Calculations on the Ni-Au-Cu-Sn compound Ni4AuCuSn2 in R-3m with r²SCAN yield an average DOS within approximately ±0.4 eV of the Fermi level of 0.527 states/eV per atom.
With RPBE, we obtain for Ga substituting for Si (site 2 of 2) in PtPdSi2 in Pmn21 (25% Ga) an average DOS within approximately ±0.4 eV of the Fermi level of 0.232 states/eV per atom.
Calculations on neutral H_i in WNbS3Se in P3m1 (24 atoms per supercell) with GFN1-xTB (tight binding) yield an average DOS within approximately ±0.4 eV of the Fermi level of 0.392 states/eV per atom.
With PBEsol, we obtain for neutral V_Cu in Ni-Cu compound NiCu2 in Immm (27 atoms per supercell) an average DOS within approximately ±0.4 eV of the Fermi level of 0.933 states/eV per atom.
Calculations on WAlN2 (tungsten aluminum nitride) in Cm with PBE yield an average DOS within approximately ±0.4 eV of the Fermi level of 0.200 states/eV per atom.
With r²SCAN, we obtain for neutral Co_Ni in CoNiSi4 (cobalt nickel silicide) in R-3m (24 atoms per supercell) an average DOS within approximately ±0.4 eV of the Fermi level of 0.216 states/eV per atom.
Calculations on the Ru-Rh-Co-Al compound Ru2Rh3CoAl6 in Pmmm with PBE yield an average DOS within approximately ±0.4 eV of the Fermi level of 0.332 states/eV per atom.
Calculations on the Nb-In-Pb compound Nb6InPb in Pm-3 with MS2 yield an average DOS within approximately ±0.4 eV of the Fermi level of 1.225 states/eV per atom.
Calculations on PbSnAl2Y4Si4 in P-1 with PBEsol yield an average DOS within approximately ±0.4 eV of the Fermi level of 0.419 states/eV per atom and a formation energy referenced to the C2/m phases of Y2AlSnSi2 and Y2AlPbSi2 of 2.020 meV atom⁻¹.
With r²SCAN, we obtain for LaPd2Sb2 (lanthanum palladium antimonide) in P4/nmm an average DOS within approximately ±0.4 eV of the Fermi level of 0.372 states/eV per atom.
With r²SCAN, we obtain for P_C in Hf4CN3 in Pm-3m (P doping level: 25%) (remark: doubtful: the k-mesh, or the interpolation on it, may be too coarse) an average DOS within approximately ±0.4 eV of the Fermi level of 0.285 states/eV per atom.
With PBEsol, we obtain for zinc-blende SnGe an average DOS within approximately ±0.4 eV of the Fermi level of 0.078 states/eV per atom.
With PBE, we obtain for As_Si in LaCuSi (lanthanum copper silicide) in P6_3/mmc (1 out of 8) an average DOS within approximately ±0.4 eV of the Fermi level of 0.563 states/eV per atom.
Calculations on Sn substituting for Bi in BiRuO3 in R3c (1 in 6) with LDA (remark: doubtful) yield an average DOS within approximately ±0.4 eV of the Fermi level of 0.548 states/eV per atom.
Calculations on Pt2SSe3 in P3m1 with LDA yield an average DOS within approximately ±0.4 eV of the Fermi level of 0.247 states/eV per atom.
Calculations on the Ni-Al-In compound Ni4Al3In in Im-3m with r²SCAN yield an average DOS within approximately ±0.4 eV of the Fermi level of 0.450 states/eV per atom.
With r²SCAN, we obtain for the Sr-Ag compound SrAg2 in Imma an average DOS within approximately ±0.4 eV of the Fermi level of 0.377 states/eV per atom.
With LAK, we obtain for Ti2Nb2CN3 in I4/mmm an average DOS within approximately ±0.4 eV of the Fermi level of 0.413 states/eV per atom.
With PBE, we obtain for CoNi3Si8 (cobalt nickel silicide) in Pmmm an average DOS within approximately ±0.4 eV of the Fermi level of 0.204 states/eV per atom.
Calculations on neutral N_i in TiNbC (titanium niobium carbide) in P3m1 (27 atoms per supercell) with optB86b-vdW yield an average DOS within approximately ±0.4 eV of the Fermi level of 0.613 states/eV per atom.
Calculations on Ge_Al (next to 8 Al and 4 Ga) in Ga-Al compound GaAl in Pm (1 out of 16) with r²SCAN (remark: doubtful) yield an average DOS within approximately ±0.4 eV of the Fermi level of 0.300 states/eV per atom.
Calculations on WVS4 in P-6m2 with LDA yield an average DOS within approximately ±0.4 eV of the Fermi level of 0.401 states/eV per atom, a largest atomic spin magnetic moment of 0.000 μB and a spin polarisation of the electronic states near the Fermi level of -6.54 %.
With PBEsol, we obtain for a sheet of CdSn3O4 (remark: doubtful: the average over energy may be far from the value at the Fermi level itself, and can even change the other way) an average DOS within approximately ±0.4 eV of the Fermi level of 0.003 states/eV per atom.
Calculations on PdCuSi4 in R-3m with r²SCAN+rVV10 yield an average DOS within approximately ±0.4 eV of the Fermi level of 0.280 states/eV per atom.
With PBE, we obtain for C_N in In3NPAs in P3m1 (1 out of 4) an average DOS within approximately ±0.4 eV of the Fermi level of 0.150 states/eV per atom.
Calculations on CuAl2O4 (copper aluminum oxide) in Fd-3m with WC (remark: doubtful) yield an average DOS within approximately ±0.4 eV of the Fermi level of 0.450 states/eV per atom and a spin polarisation of the electronic states near the Fermi level of -78.68 %.
With PBEsol, we obtain for Sc7Cl10 (scandium chloride) in C2/m an average DOS within approximately ±0.4 eV of the Fermi level of 0.556 states/eV per atom.
With PBEsol, we obtain for neutral V_N (site 2 of 2) in Hf5CN4 in Immm (30 atoms per supercell) an average DOS within approximately ±0.4 eV of the Fermi level of 0.280 states/eV per atom.
With r²SCAN+rVV10, we obtain for C14 Co2Ta an average DOS within approximately ±0.4 eV of the Fermi level of 1.270 states/eV per atom, a spin polarisation of the electronic states near the Fermi level of -14.88 % and a largest atomic spin magnetic moment of 1.664 μB.
Calculations on GaAl5As6 (gallium aluminum arsenide) in C2/m with r²SCAN yield an average DOS within approximately ±0.4 eV of the Fermi level of 0.220 states/eV per atom.
Calculations on a neutral Ga vacancy in Hf6FeGa2 in P-62m (27-atom cell) with LDA yield an average DOS within approximately ±0.4 eV of the Fermi level of 1.065 states/eV per atom.
With SCAN, we obtain for Co_Ru in skutterudite Ru4LaP12 (1 out of 8) an average DOS within approximately ±0.4 eV of the Fermi level of 0.168 states/eV per atom.